Calculated properties

CsMn₂SnO₆ (Pm, #6) was studied in GGA-PBE, where its calculated bandgap energy equals 0.44 eV.